DFT results

monoclinic As2Se3 (P21/c), interstitial O
functional: DD-RSH-CAM
remark: the guest may have taken a host atom's site
shortest O–As separation, defect charge +2: 1.78 Å